Task: estimate the PBEsol ΔSCF on r2SCAN+rVV10 geometries result for an N atom (in H3N2; bonded to H and N, and to 2 Ni of the surface) of the adsorbed product of the step N2H4 → NHNH2* + H* (N2H4 dissociates at a bond to H) on clean (111) surface of nickel (θ = 1.20 nm⁻²) (remark: the product may have lower forms).
Answer: core-level N 1s binding energy (from the Fermi level, calibrated to one measured line) 399.08 eV

Task: estimate the HSE06 ΔSCF on r2SCAN+rVV10 geometries result for an N atom (bonded to 2 C and Ti, and to Zr of the surface; N-C 1.47 Å, N-Ti 2.05 Å, N-surface Zr 2.38 Å) of intact adsorbed Ti(NMe2)4 on monoclinic ZrO$_2$($\bar{1}$11) hydroxylated to 4.5 bridged OH groups/nm² (θ = 0.75 nm⁻²) (remark: its lab check passed, but had no case like this; a bond of the surface opens).
Answer: core-level N 1s binding energy (from the vacuum level of the adsorbate-free surface, calibrated to one measured line) 402.63 eV

Q: What does r2SCAN ΔSCF on r2SCAN+rVV10 geometries give for a surface N atom (bonded to 3 Al, and to Ta of the adsorbate; 0.1 Å above the adsorbate-free surface's top heavy atom; one of 2 alike) beside intact adsorbed TaCl5 on bare (10$\bar{1}$0) face of AlN (θ = 1.08 nm⁻²) (remark: its lab check passed, but had no case like this; partly dissociated, with a bond stretched by over 18%; at best metastable, as a reacted form is lower)?
A: The core-level N 1s binding energy (from the vacuum level of the adsorbate-free surface, calibrated to one measured line) is 401.67 eV, the core-level N 1s binding-energy shift (relative to the substrate's own line) is 0.57 eV, the initial-state part of the N 1s shift (relative to the substrate's own line) is 0.94 eV and the final-state (screening) part of the N 1s shift (relative to the substrate's own line) is -0.37 eV.

Task: estimate the PBEsol ΔSCF on r2SCAN+rVV10 geometries result for an N atom (bonded to 4 Al of the surface) of reacted NF3 (split into N (on Al) and 3 × F (on Al)) on bare Al(111) (coverage 0.91 per nm²) (remark: its lab check passed, but had no case like this; other products may be lower).
Answer: core-level N 1s binding energy (from the Fermi level, calibrated to one measured line) 396.72 eV

Task: estimate the r2SCAN ΔSCF on HSE06 geometries result for an N atom (bonded to 1 H at 1.03 Å and 3 Si at 1.91 to 1.95 Å; bonded to the added H; 0.8 Å into the 4H-SiC from the interface at the C face (000-1) of 4H-SiC) at interstitial H (charge +1; 0.2 Å into the amorphous SiO2 from the interface at the C face (000-1) of 4H-SiC) in a stack of N-incorporated SiO$_2$ on the polar surfaces of 4H-SiC (remark: atoms' shifts narrowly missed their lab check; one small model of the interface).
Answer: core-level N 1s binding energy (from the valence band maximum of 4H-SiC, calibrated to one measured line) 399.41 eV

Q: What does HSE06 ΔSCF on r2SCAN+rVV10 geometries give for an N atom (in a molecule with no bond to the surface; bonded to 2 C and Si; accepting an H bond from O) of intact adsorbed SiH3(NiPr2) on amorphous Al$_2$O$_3$ with 7.2 OH groups/nm² (θ = 0.90 nm⁻²) (remark: its lab check passed, but had no case like this; one small patch, and a learned potential made the glass; the surface is metastable, as it has a lower form)?
A: The core-level N 1s binding energy (from the vacuum level of the adsorbate-free surface, calibrated to one measured line) is 403.70 eV.

Task: estimate the PBEsol ΔSCF on r2SCAN+rVV10 geometries result for an N atom (in C8H25N4Zr; bonded to H, 2 C and Zr) of reacted Zr(NMe2)4 (turned into C8H25N4Zr (with H from the slab, on O)) on β-Si$_3$N$_4$ (0001) with surface densities of 6.0 nm⁻² for OH and 6.0 nm⁻² for NH (θ = 0.67 nm⁻²) (remark: its lab check passed, but had no case like this; the surface is metastable, as it has a lower form; other products may be lower).
Answer: core-level N 1s binding energy (from the vacuum level of the adsorbate-free surface, calibrated to one measured line) 405.87 eV and core-level N 1s binding-energy shift (relative to the substrate's own line) 2.96 eV

Q: What does r2SCAN ΔSCF on r2SCAN+rVV10 geometries give for an N atom (in C6H18N3Ti; bonded to 2 C and Ti, and to Ta of the surface; one of 2 alike) of the adsorbed product of the step Ti(NMe2)4 → Ti(NMe2)3* + NMe2* on bare Ta(110) (coverage 0.81 per nm²) (remark: its lab check passed, but had no case like this; the product may have lower forms)?
A: The core-level N 1s binding energy (from the Fermi level, calibrated to one measured line) is 398.58 eV.

Q: What does HSE06 ΔSCF on r2SCAN+rVV10 geometries give for an N atom (in C6H20N4Ta; bonded to 2 C and Ta; one of 2 alike) of the adsorbed product of the step O-Ta(NMe2)4* + NH3 → O-Ta(NH2)(NMe2)3* + HNMe2 (earlier: Ta(NMe2)5 binds at O-H and loses NMe2 as HNMe2) on α-cristobalite SiO$_2$(101) surface with 4.9 single silanol groups per nm² (θ = 0.61 nm⁻²) (remark: its lab check passed, but had no case like this; the product may have lower forms)?
A: The core-level N 1s binding energy (from the vacuum level of the adsorbate-free surface, calibrated to one measured line) is 403.73 eV.

Q: What does PBEsol ΔSCF on r2SCAN+rVV10 geometries give for a surface N atom (bonded to 5 Ti, and to Ni of the adsorbate; 0.1 Å below the adsorbate-free surface's top heavy atom) beside reacted NiCp2 (split into C5H5Ni (on N) and C5H5 (on Ti)) on bare TiN(100) (coverage 0.86 per nm²) (remark: its lab check passed, but had no case like this; other products may be lower)?
A: The core-level N 1s binding energy (from the Fermi level, calibrated to one measured line) is 397.68 eV and the core-level N 1s binding-energy shift (relative to the substrate's own line) is 0.24 eV.

Q: What does HSE06 ΔSCF on r2SCAN+rVV10 geometries give for an N atom (in NH2; bonded to 2 H, and to 2 In of the surface) of the adsorbed product of the step OH* + NH3 → NH2* + H2O on hydroxylated bixbyite In2O3(111), with 3.4 bridging OH per nm² (coverage 0.56 per nm²) (remark: the product may have lower forms)?
A: The core-level N 1s binding energy (from the vacuum level of the adsorbate-free surface, calibrated to one measured line) is 402.36 eV.

Task: estimate the r2SCAN ΔSCF on r2SCAN+rVV10 geometries result for an N atom (bonded to N, and to N of the surface) of intact adsorbed N2O on bare (10$\bar{1}$0) face of GaN (θ = 1.01 nm⁻²) (remark: its lab check passed, but had no case like this).
Answer: core-level N 1s binding energy (from the vacuum level of the adsorbate-free surface, calibrated to one measured line) 404.71 eV, core-level N 1s binding-energy shift (relative to the substrate's own line) 2.92 eV, initial-state part of the N 1s shift (relative to the substrate's own line) 1.74 eV and final-state (screening) part of the N 1s shift (relative to the substrate's own line) 1.18 eV

Task: estimate the r2SCAN ΔSCF on r2SCAN+rVV10 geometries result for an N atom (in NH2; bonded to 2 H, and to 2 W of the surface; one of 2 alike) of the adsorbed product of the step N2H4 → NH2* + NH2* (N2H4 dissociates at its N-N bond) on clean (110) surface of tungsten (θ = 0.88 nm⁻²) (remark: its lab check passed, but had no case like this; the product may have lower forms).
Answer: core-level N 1s binding energy (from the Fermi level, calibrated to one measured line) 398.26 eV

Q: What does RPBE ΔSCF on r2SCAN+rVV10 geometries give for an N atom (in C3H8N; bonded to 2 C, and to 2 Mo of the surface) of reacted Zr(NEtMe)4 (split into C9H24N3Zr (on Mo and O) and C3H8N (on Mo)) on Mo(110), with half a layer of O in threefold hollows (2×1) (coverage 0.55 per nm²) (remark: its lab check passed, but had no case like this; other products may be lower)?
A: The core-level N 1s binding energy (from the Fermi level, calibrated to one measured line) is 398.19 eV.

Task: estimate the r2SCAN ΔSCF result for an N atom (bonded to 1 N at 1.36 Å and 3 Ti at 2.03 to 2.04 Å; bonded to the added N; in the electrode's outer plane) at N on O's site (0.7 Å outside the electrode's outer plane) in a stack of m-ZrO$_2$(010) with TiN(001) top and bottom electrodes and 5.5 additional O atoms per nm² (remark: atoms' shifts narrowly missed their lab check; one small model of the interface; includes a wider rearrangement of the stack; atoms move off their sites).
Answer: core-level N 1s binding energy (from the Fermi level, calibrated to one measured line) 397.29 eV and core-level N 1s binding-energy shift (relative to the mean line inside the electrode without the defect) 0.11 eV

Q: What does HSE06 ΔSCF on r2SCAN+rVV10 geometries give for an N atom (in C6H18N3Ti; bonded to 2 C and Ti, and to Si of the surface) of the adsorbed product of the step Ti(NMe2)4 → Ti(NMe2)3* + NMe2* on clean Si(100)-p(2×2) with buckled dimers (θ = 0.85 nm⁻²) (remark: its lab check passed, but had no case like this; the product may have lower forms)?
A: The core-level N 1s binding energy (from the vacuum level of the adsorbate-free surface, calibrated to one measured line) is 404.67 eV.

Q: What does LAK ΔSCF on r2SCAN geometries give for an N atom (bonded to 5 Ti at 1.96 to 2.11 Å; 2.2 Å from the defect's centre; 1.1 Å into the electrode from the electrode's outer plane that the polarization points towards) at a Ti vacancy (2.3 Å into the electrode from the electrode's outer plane that the polarization points towards) in a stack of TiN(111)/o-Hf$_{0.5}$Zr$_{0.5}$O$_2$/TiN(111) capacitor with 5.6 excess O atoms/nm² (remark: atoms' shifts narrowly missed their lab check; one small model of the interface; the oxide has a head-to-head domain wall)?
A: The core-level N 1s binding energy (from the Fermi level, calibrated to one measured line) is 397.01 eV and the core-level N 1s binding-energy shift (relative to the mean line inside the electrode without the defect) is 0.11 eV.

Q: What does LAK ΔSCF on r2SCAN geometries give for an added N atom (bonded to 3 Ti at 2.11 to 2.34 Å and 2 Hf at 2.14 to 2.17 Å; 1.4 Å outside the electrode's outer plane) at interstitial N (1.4 Å outside the electrode's outer plane) in a stack of TiN(111)/m-HfO$_2$(001)/TiN(111) stack (remark: atoms' shifts narrowly missed their lab check; one small model of the interface)?
A: The core-level N 1s binding energy (from the Fermi level, calibrated to one measured line) is 397.26 eV and the core-level N 1s binding-energy shift (relative to the mean line inside the electrode without the defect) is 0.26 eV.

Q: What does PBEsol ΔSCF on r2SCAN+rVV10 geometries give for an N atom (bonded to 2 C and Si, and to Cu of the surface; one of 2 alike) of intact adsorbed SiMe(NMe2)3 on clean (111) surface of copper (θ = 1.14 nm⁻²) (remark: its lab check passed, but had no case like this; the hole is probably overscreened in this small cell)?
A: The core-level N 1s binding energy (from the Fermi level, calibrated to one measured line) is 399.41 eV.

Task: estimate the r2SCAN ΔSCF on r2SCAN+rVV10 geometries result for an N atom (in C6H19N3OTa; bonded to 2 C and Ta, and to Ga of the surface) of the adsorbed product of the step O-Ta(NMe2)4* + H2O → O-Ta(NMe2)3(OH)* + HNMe2 (earlier: Ta(NMe2)5 binds at O-H and loses NMe2 as HNMe2) on amorphous InGaZnO4 with 6.9 OH per nm² (coverage 0.86 per nm²) (remark: its lab check passed, but had no case like this; one small patch, and a learned potential made the glass; the surface is metastable, as it has a lower form; the product may have lower forms).
Answer: core-level N 1s binding energy (from the vacuum level of the adsorbate-free surface, calibrated to one measured line) 403.19 eV

Task: estimate the PBEsol ΔSCF on r2SCAN geometries result for an N atom (bonded to 5 Ti at 2.07 to 2.20 Å; 3.1 Å from the defect's centre; in the electrode's outer plane) at N on O's site (1.9 Å into the amorphous Al2O3 from the electrode's outer plane) in a stack of amorphous Al2O3 between TiN(001) electrodes with 5.2 more O per nm² (remark: atoms' shifts narrowly missed their lab check; one small model of the interface; the stack has a lower, rebuilt form).
Answer: core-level N 1s binding energy (from the Fermi level, calibrated to one measured line) 396.65 eV, core-level N 1s binding-energy shift (relative to the mean line inside the electrode without the defect) -0.85 eV, initial-state part of the N 1s shift (relative to the mean line inside the electrode without the defect) -0.77 eV and final-state (screening) part of the N 1s shift (relative to the mean line inside the electrode without the defect) -0.08 eV

Task: estimate the PBEsol ΔSCF on r2SCAN+rVV10 geometries result for an N atom (bonded to 2 C and Hf, and to Ni of the surface) of intact adsorbed HfCp(NMe2)3 on clean NiSi(010) slab (Miller indices referred to the Pnma cell with b shortest) (θ = 0.44 nm⁻²) (remark: its lab check passed, but had no case like this; the thin slab distorts; the surface is metastable, as it has a lower form).
Answer: core-level N 1s binding energy (from the Fermi level, calibrated to one measured line) 399.02 eV

Task: estimate the r2SCAN ΔSCF on r2SCAN+rVV10 geometries result for an N atom (bonded to 2 C and Hf; N-C 1.45 Å, N-Hf 2.07 Å; one of 2 alike) of intact adsorbed Hf(NMe2)4 on hydroxylated m-HfO$_2$($\bar{1}$11) with 2.3 terminal OH, 2.3 bridging OH and 2.3 H$_2$O per nm² (θ = 0.76 nm⁻²) (remark: its lab check passed, but had no case like this; at best metastable, as a reacted form is lower; a bond of the surface opens).
Answer: core-level N 1s binding energy (from the vacuum level of the adsorbate-free surface, calibrated to one measured line) 402.16 eV

Task: estimate the HSE06 ΔSCF on r2SCAN+rVV10 geometries result for an N atom (in C2H6N; bonded to 2 C, and to Ge of the surface) of reacted Sn(NMe2)4 (split into C6H18N3Sn (on Ge) and C2H6N (on Ge)) on bare Ge(100), with buckled dimers (p(2×2)) (coverage 0.78 per nm²) (remark: its lab check passed, but had no case like this; other products may be lower).
Answer: core-level N 1s binding energy (from the vacuum level of the adsorbate-free surface, calibrated to one measured line) 402.62 eV